A Si atom (in SiH3; bonded to 3 H, and to O of the surface) of the adsorbed product of the step O-H* + SiH3(NiPr2) → O-SiH3* + HNiPr2 on α-quartz SiO2(10-10) with 7.6 vicinal silanols per nm² (coverage 0.76 per nm²) was studied in r²SCAN on r²SCAN+rVV10 geometries (remark: the product may have lower forms), where its Bader effective charge of silicon in the ground state equals 2.77 e, its final-state Bader charge of Si, including the core-hole charge equals 2.19 e and its Bader electrons gained by the adsorbate upon core-hole creation (overestimates the charge transfer) equals 0.25.
Within r²SCAN on r²SCAN+rVV10 geometries, a Si atom (in Cl2HSi; bonded to H and 2 Cl, and to O of the surface) of reacted SiHCl3 (split into Cl2HSi (on O) and Cl (on Zn)) on hydroxylated wurtzite ZnO(0001) (5.6 bridging OH/nm²) (0.92 nm⁻² coverage) (remark: the slab has an unscreened polarization field; other products may be lower) is found to have a Bader effective charge of silicon in the ground state of 2.91 e, a final-state Bader charge of Si, including the core-hole charge of 2.47 e and a Bader electrons gained by the adsorbate upon core-hole creation (overestimates the charge transfer) of 0.33.
A surface Si atom (bonded to F, and to 2 F and N of the adsorbate; 0.4 Å below the adsorbate-free surface's top heavy atom) beside reacted NF3 (split into N (on Si) and 3 × F (on Si)) on Si(100)-(2×1), with one F on each dimer atom (coverage 0.85 per nm²) was studied in r²SCAN on r²SCAN+rVV10 geometries (remark: other products may be lower), where its Bader effective charge of silicon in the ground state equals 3.21 e and its final-state Bader charge of Si, including the core-hole charge equals 3.42 e.
Be on Si's site next to O on C's site in 4H-SiC in P63mc (4H polytype, charge 0, on the C site with 4 Si at 1.88 to 1.90 Å and the Si site with 4 C at 1.88 to 1.89 Å, atom: Si with 3 C at 1.85 to 1.86 Å and 1 O at 1.86 Å, 1.9 Å from the defect) was studied in r2SCAN, where its ground-state partial charge on silicon from Bader analysis equals 2.80 e and its defect-induced change in the Bader charge on silicon equals 0.06 e.
A surface Si atom (bonded to 3 N, and to O of the adsorbate; 0.2 Å below the adsorbate-free surface's top heavy atom; one of 2 alike) beside reacted H2O2 (split into 2 × OH (on Si)) on pristine β-Si3N4(0001) (0.67 nm⁻² coverage) was studied in r²SCAN on r²SCAN+rVV10 geometries (remark: the surface is metastable, as it has a lower form; other products may be lower), where its Bader effective charge of silicon in the ground state equals 3.11 e, its final-state Bader charge of Si, including the core-hole charge equals 3.12 e and its max–min spread in initial-state Si 2p3/2 chemical shifts among like atoms equals 0.10 eV.
A Si atom (bonded to 2 H and N, and to 2 O of the surface) of intact adsorbed SiH3(NiPr2) on hydroxylated m-ZrO2(-111) at a bridging OH coverage of 4.5 nm⁻² (0.75 nm⁻² coverage) was studied in r²SCAN on r²SCAN+rVV10 geometries (remark: a bond of the surface opens), where its Bader effective charge of silicon in the ground state equals 2.96 e, its final-state Bader charge of Si, including the core-hole charge equals 2.53 e and its Bader electrons gained by the adsorbate upon core-hole creation (overestimates the charge transfer) equals 0.60.